Simulation summary

DFT-HSE06 run on AlN, hafnium–titanium defect pair (Hf(Al)–Ti(Al)), charge +1, spin 1/2, about Cs symmetry, nucleus: Al with 4 N at 1.86 to 1.89 Å, 3.24 Å from the atom with the most spin, mean of 2 alike finished: aluminum-27 nuclear quadrupole coupling eQV_zz/h = -3.27 MHz, electric field gradient asymmetry parameter = 0.54, atomic spin population (Voronoi partitioning) = 0.004 electrons, local p-channel spin population (PAW-sphere projection) = 0.001 electrons, d-projected spin magnetization within the atom's PAW sphere = 0.001 electrons
PBEsol on HSE06 geometries run on alpha-Al2O3 (R-3c, rhombohedral), chlorine–silicon defect pair (Cl(O)–Si(Al)), charge -1, spin 1/2, about C1 symmetry, nucleus: Al with 6 O at 1.87 to 2.21 Å, 2.48 Å from the atom with the most spin finished: aluminum-27 nuclear quadrupole coupling eQV_zz/h = 0.61 MHz, atomic spin population (Voronoi partitioning) = 0.052 electrons